Simulation summary

We ran transition-state theory on HSE06-D3(BJ)//r2SCAN+rVV10 on the reaction [CH3S]* + MoCl5 → Cl* + [CH3S]MoCl4 at a full inhibitor layer of methanethiol (bound by MeSH + OH* → CH3S* + H2O; 4.5 per nm²), less one molecule per cell, on amorphous Al2O3 with 7.2 OH/nm² (in-plane cell area 1.11 nm², pressure of the gas 10 Pa) (remark: not checked against measurements; an unconfirmed saddle; one patch of a glass that a learned potential made; the slab has a lower form; with estimated vibrations) and found that its log10 of the site-normalized net reaction rate in s⁻¹ at 250 °C, with competing channels neglected is 4.1, its log10 of the site-normalized net reaction rate in s⁻¹ at 400 °C, with competing channels neglected is 4.1 and its log10 of the site-normalized net reaction rate in s⁻¹ at 550 °C, with competing channels neglected is 4.0.

When the reaction N-H* + Ru(cymene)(chd) → N-Ru(chd)(cymene·H)* (Ru(cymene)(chd) = (1,3-cyclohexadiene)(p-cymene)ruthenium) on AlN(0001) with θ(NH2) = 0.75 and θ(NH3) = 0.25 per top-layer Al atom (in-plane cell area 1.00 nm², pressure of the gas 10 Pa) is calculated with transition-state theory on r2SCAN+rVV10 (remark: this method missed its lab check on sticking probabilities; a lower path may exist; crowded by its periodic images; the path runs on past a lower product; the polar slab has an unscreened field; the product can fall back, so it assumes a further step that takes 1 s; with estimated vibrations), the log10 of the site-normalized net reaction rate in s⁻¹ at 150 °C, with competing channels neglected is -32.9, the log10 of the site-normalized net reaction rate in s⁻¹ at 250 °C, with competing channels neglected is -29.6, the log10 of the site-normalized net reaction rate in s⁻¹ at 350 °C, with competing channels neglected is -27.3 and the log10 of the site-normalized net reaction rate in s⁻¹ at 450 °C, with competing channels neglected is -25.7.

When the reaction MoO2Br2 → MoBr* + O* + O* + Br* (in which further bonds part too) on bare Mo(110) (1.12 nm² cell, gas at 10 Pa) is calculated with transition-state theory on optB88-vdW//r2SCAN+rVV10 (remark: r2SCAN+rVV10 missed its lab check on sticking probabilities; an upper limit; no saddle was found; other bonds change too; the adsorbed molecule has a nearly broken bond), the log10 of the site-normalized net reaction rate in s⁻¹ at 150 °C, with competing channels neglected is 4.2, the log10 of the site-normalized net reaction rate in s⁻¹ at 250 °C, with competing channels neglected is 4.1, the log10 of the site-normalized net reaction rate in s⁻¹ at 350 °C, with competing channels neglected is 4.1 and the log10 of the site-normalized net reaction rate in s⁻¹ at 450 °C, with competing channels neglected is 4.1.

We ran transition-state theory on HSE06-D3(BJ)//r2SCAN+rVV10 on the reaction Ru(tmm)(CO)3 → Ru(tmm)(CO)2* + CO (Ru(tmm)(CO)3 = tricarbonyl(trimethylenemethane)ruthenium) at a full inhibitor layer of trimethoxy(propyl)silane (bound by Si(nPr)(OMe)3 + H* → SiC5H13O2* + CH4O; 2.3 per nm²), less one molecule per cell, on hydroxylated (-111) surface of monoclinic ZrO2, with 4.5 bridging OH groups per nm² (in-plane cell area 1.33 nm², pressure of the gas 10 Pa) (remark: not checked against measurements; with estimated vibrations) and found that its log10 of the site-normalized net reaction rate in s⁻¹ at 150 °C, with competing channels neglected is -10.2, its log10 of the site-normalized net reaction rate in s⁻¹ at 250 °C, with competing channels neglected is -7.7 and its log10 of the site-normalized net reaction rate in s⁻¹ at 350 °C, with competing channels neglected is -6.5.

When the reaction O-H* + Ru(tmm)(CO)3 → O-Ru(CO)3(tmm·H)* (Ru(tmm)(CO)3 = tricarbonyl(trimethylenemethane)ruthenium) at a full inhibitor layer of (dimethylamino)dimethyl(octyl)silane (bound by SiMe2(nOct)(NMe2) + H* → SiC10H23* + C2H7N; 0.7 per nm²) on methylated amorphous SiO2 (a model of SiOCH), with 2.8 Si-CH3 and 1.4 OH per nm² (1.45 nm² cell, gas at 10 Pa) is calculated with transition-state theory on optB88-vdW//r2SCAN+rVV10 (remark: not checked against measurements; one patch of a glass that a learned potential made; the product can fall back, so it assumes a further step that takes 1 s; the slab may have a lower form; with estimated vibrations), the log10 of the site-normalized net reaction rate in s⁻¹ at 150 °C, with competing channels neglected is -27.7, the log10 of the site-normalized net reaction rate in s⁻¹ at 250 °C, with competing channels neglected is -25.1 and the log10 of the site-normalized net reaction rate in s⁻¹ at 350 °C, with competing channels neglected is -23.3.

When the reaction [C3H7O]* + HfCl4 → Cl* + [C3H7O]HfCl3 at a full inhibitor layer of isopropanol (bound by iPrOH → C3H7O* + ½ H2; 4.0 per nm²) on pristine W(110) (in-plane cell area 1.48 nm², pressure of the gas 10 Pa) is calculated with transition-state theory on rev-vdW-DF2//r2SCAN+rVV10 (remark: not checked against measurements; a higher saddle may lie on the way; an unconfirmed saddle; the separated products may be too high; with estimated vibrations), the log10 of the site-normalized net reaction rate in s⁻¹ at 150 °C, with competing channels neglected is -14.0, the log10 of the site-normalized net reaction rate in s⁻¹ at 250 °C, with competing channels neglected is -11.5 and the log10 of the site-normalized net reaction rate in s⁻¹ at 350 °C, with competing channels neglected is -9.8.

When the reaction N-H* + Hf(NO3)4 → N-Hf(NO3)3* + HNO3 at a full inhibitor layer of acetylacetone (enol) (bound by Hacac + NH2* → C5H7O2* + NH3; 3.4 per nm²), less one molecule per cell, on amorphous Si3N4 with 4.3 NH2 and 4.3 NH per nm² (1.16 nm² cell, gas at 10 Pa) is calculated with transition-state theory on ωB97M-V//r2SCAN+rVV10 (remark: not checked against measurements; from a constrained structure, not a true saddle; its edge-sharing tetrahedra may be unusually reactive; one patch of a glass that a learned potential made; the slab has a lower form; the true top may be higher; with estimated vibrations), the log10 of the site-normalized net reaction rate in s⁻¹ at 150 °C, with competing channels neglected is -18.7, the log10 of the site-normalized net reaction rate in s⁻¹ at 250 °C, with competing channels neglected is -13.8 and the log10 of the site-normalized net reaction rate in s⁻¹ at 350 °C, with competing channels neglected is -12.2.

When the reaction [C2H3O2]* + HfCp2Cl2 → Cl* + [C2H3O2]Hf(C5H5)2Cl* (HfCp2Cl2 = dichlorobis(cyclopentadienyl)hafnium) at a full inhibitor layer of acetic acid (bound by AcOH + OH* → C2H3O2* + H2O; 6.7 per nm²) on amorphous HfO2 with 6.7 OH/nm² (in-plane cell area 1.19 nm², pressure of the gas 10 Pa) is calculated with transition-state theory on r2SCAN+rVV10 (remark: not checked against measurements; a higher saddle may lie on the way; an unconfirmed saddle; in the adsorbed product the ligand only bridges to the surface; one patch of a glass that a learned potential made; the product can fall back, so it assumes a further step that takes 1 s; with estimated vibrations), the log10 of the site-normalized net reaction rate in s⁻¹ at 150 °C, with competing channels neglected is -18.7, the log10 of the site-normalized net reaction rate in s⁻¹ at 250 °C, with competing channels neglected is -18.0 and the log10 of the site-normalized net reaction rate in s⁻¹ at 350 °C, with competing channels neglected is -17.6.

We ran transition-state theory on optB88-vdW//r2SCAN+rVV10 on the reaction [C4H10O3P]H* + HfCl4 → [C4H10O3P]HfCl3* + HCl at a full inhibitor layer of butylphosphonic acid (bound by BuPO3H2 → PC4H10O3* + ½ H2; 5.7 per nm²) on bare Ru(0001) (1.57 nm² cell, gas at 10 Pa) (remark: not checked against measurements; a chelated product may be lower; a higher saddle may lie on the way; an unconfirmed saddle; the reference layer relaxed to a lower form; the separated products may be too high; with estimated vibrations) and found that its log10 of the site-normalized net reaction rate in s⁻¹ at 150 °C, with competing channels neglected is -14.8, its log10 of the site-normalized net reaction rate in s⁻¹ at 250 °C, with competing channels neglected is -11.6 and its log10 of the site-normalized net reaction rate in s⁻¹ at 350 °C, with competing channels neglected is -9.4.

When the reaction [C4H9O3P]H* + Hf(MeCp)2Me(OMe) → [C4H9O3P]Hf(MeCp)2(OMe)* + CH4 (Hf(MeCp)2Me(OMe) = methoxo(methyl)bis(methylcyclopentadienyl)hafnium) at a full inhibitor layer of butylphosphonic acid (bound by BuPO3H2 → PC4H10O3* + ½ H2; 5.4 per nm²), less one molecule per cell, on bare Cu(111) (1.48 nm² cell, gas at 10 Pa) is calculated with transition-state theory on r2SCAN+rVV10 (remark: not checked against measurements; the reference layer relaxed to a lower form; with estimated vibrations), the log10 of the site-normalized net reaction rate in s⁻¹ at 150 °C, with competing channels neglected is -21.9, the log10 of the site-normalized net reaction rate in s⁻¹ at 250 °C, with competing channels neglected is -18.4 and the log10 of the site-normalized net reaction rate in s⁻¹ at 350 °C, with competing channels neglected is -16.0.

We ran transition-state theory on optB88-vdW//r2SCAN+rVV10 on the reaction [C5HF6O2]* + Ru(tmm)(CO)3 → [C5HF6O2]Ru(tmm)(CO)2* + CO (Ru(tmm)(CO)3 = tricarbonyl(trimethylenemethane)ruthenium) at a full inhibitor layer of hexafluoroacetylacetone (enol) (bound by Hhfac → C5HO2F6* + ½ H2; 2.8 per nm²), less one molecule per cell, on clean (100) surface of TiN (in-plane cell area 1.78 nm², pressure of the gas 10 Pa) (remark: not checked against measurements; a structure isn't fully relaxed; from a constrained structure, not a true saddle; its electronic state is in doubt; the final products' energy is unknown; with estimated vibrations) and found that its log10 of the site-normalized net reaction rate in s⁻¹ at 150 °C, with competing channels neglected is -31.6, its log10 of the site-normalized net reaction rate in s⁻¹ at 250 °C, with competing channels neglected is -26.0 and its log10 of the site-normalized net reaction rate in s⁻¹ at 350 °C, with competing channels neglected is -22.2.

We ran transition-state theory on ωB97M-V//r2SCAN+rVV10 on the reaction [C2H5O]* + Ru(EtCp)2 → EtCp* + [C2H5O]Ru(EtCp) (Ru(EtCp)2 = bis(ethylcyclopentadienyl)ruthenium) at a full inhibitor layer of ethanol (bound by EtOH + OH* → C2H5O* + H2O; 4.7 per nm²), less one molecule per cell, on amorphous Ta2O5 with 4.7 OH/nm² (in-plane cell area 1.27 nm², pressure of the gas 10 Pa) (remark: not checked against measurements; no saddle was found; one patch of a glass that a learned potential made; the products lie above the transition state; the slab has a lower form; with estimated vibrations) and found that its log10 of the site-normalized net reaction rate in s⁻¹ at 150 °C, with competing channels neglected is -27.8, its log10 of the site-normalized net reaction rate in s⁻¹ at 250 °C, with competing channels neglected is -21.8 and its log10 of the site-normalized net reaction rate in s⁻¹ at 350 °C, with competing channels neglected is -17.8.

We ran transition-state theory on ωB97M-V//r2SCAN+rVV10 on the reaction O-H* + SiH3Me → O-SiH2Me* + H2 (SiH3Me = methylsilane) on amorphous Si2N2O substrate exposing 1.7 NH2, 3.4 OH and 3.4 NH sites per square nanometer (in-plane cell area 1.18 nm², pressure of the gas 10 Pa) (remark: r2SCAN+rVV10 missed its lab check on sticking probabilities; its edge-sharing tetrahedra may be unusually reactive; one patch of a glass that a learned potential made; the slab has a lower form) and found that its log10 of the site-normalized net reaction rate in s⁻¹ at 150 °C, with competing channels neglected is -11.8, its log10 of the site-normalized net reaction rate in s⁻¹ at 250 °C, with competing channels neglected is -9.5, its log10 of the site-normalized net reaction rate in s⁻¹ at 350 °C, with competing channels neglected is -7.8 and its log10 of the site-normalized net reaction rate in s⁻¹ at 450 °C, with competing channels neglected is -6.6.

We ran transition-state theory on rev-vdW-DF2//r2SCAN+rVV10 on the reaction MoCl5 → MoCl4* + Cl* at a full inhibitor layer of aniline (bound by aniline → C6H6N* + H*; 4.5 per nm²), less one molecule per cell, on bare C54-TiSi2(001) slab (in-plane cell area 1.57 nm², pressure of the gas 10 Pa) (remark: not checked against measurements; from a constrained structure, not a true saddle; its electronic state is in doubt; the inhibitors move aside, over an unknown barrier; the product can fall back, so it assumes a further step that takes 1 s; the slab has a lower form; with estimated vibrations) and found that its log10 of the site-normalized net reaction rate in s⁻¹ at 250 °C, with competing channels neglected is 4.0, its log10 of the site-normalized net reaction rate in s⁻¹ at 400 °C, with competing channels neglected is 2.2 and its log10 of the site-normalized net reaction rate in s⁻¹ at 550 °C, with competing channels neglected is -0.6.

We ran transition-state theory on r2SCAN+rVV10 on the reaction HfCl4 → HfCl3* + Cl* at a full inhibitor layer of (dimethylamino)trimethylsilane (bound by SiMe3(NMe2) + H* → SiC3H9* + C2H7N; 2.8 per nm²), less one molecule per cell, on Cu2O(100) with 5.6 bridging OH per nm² (a model of copper's native oxide) (1.43 nm² cell, gas at 10 Pa) (remark: not checked against measurements; from a constrained structure, not a true saddle; the product can fall back, so it assumes a further step that takes 1 s; with estimated vibrations) and found that its log10 of the site-normalized net reaction rate in s⁻¹ at 150 °C, with competing channels neglected is 3.0, its log10 of the site-normalized net reaction rate in s⁻¹ at 250 °C, with competing channels neglected is 2.8 and its log10 of the site-normalized net reaction rate in s⁻¹ at 350 °C, with competing channels neglected is 2.3.

We ran transition-state theory on ωB97M-V//r2SCAN+rVV10 on the reaction O-H* + MoO2Br2 → O-MoOBr2(OH)* on amorphous WO3 with 4.1 OH per nm² (a model of tungsten's native oxide) (1.46 nm² cell, gas at 10 Pa) (remark: r2SCAN+rVV10 missed its lab check on sticking probabilities; a lower path may exist; includes a surface proton's move; one patch of a glass that a learned potential made; the product can fall back, so it assumes a further step that takes 1 s; with estimated vibrations) and found that its log10 of the site-normalized net reaction rate in s⁻¹ at 150 °C, with competing channels neglected is -7.7, its log10 of the site-normalized net reaction rate in s⁻¹ at 250 °C, with competing channels neglected is -9.0, its log10 of the site-normalized net reaction rate in s⁻¹ at 350 °C, with competing channels neglected is -9.8 and its log10 of the site-normalized net reaction rate in s⁻¹ at 450 °C, with competing channels neglected is -10.4.